tetragonal Sc₂Si₂Zn [P4/mbm] / DFT-r2SCAN / average atomic basin volume of scandium from Bader analysis: 11.5 Å3 / average atomic basin volume of zinc from Bader analysis: 18.8 Å3 / average atomic basin volume of silicon from Bader analysis: 22.1 Å3
SrY3Al8 [P3m1] / DFT-r2SCAN / average atomic basin volume of strontium from Bader analysis: 18.2 Å3 / average atomic basin volume of yttrium from Bader analysis: 17.5 Å3 / average atomic basin volume of aluminum from Bader analysis: 22.6 Å3
orthorhombic GeOPtSc₄ [Cmcm] / DFT-r2SCAN / average atomic basin volume of scandium from Bader analysis: 11.3 Å3 / average atomic basin volume of platinum from Bader analysis: 35.6 Å3 / average atomic basin volume of germanium from Bader analysis: 32.8 Å3 / average atomic basin volume of oxygen from Bader analysis: 11.6 Å3
LiHoSn [P63mc] / DFT-r2SCAN / average atomic basin volume of lithium from Bader analysis: 3.6 Å3 / average atomic basin volume of holmium from Bader analysis: 19.6 Å3 / average atomic basin volume of tin from Bader analysis: 45.0 Å3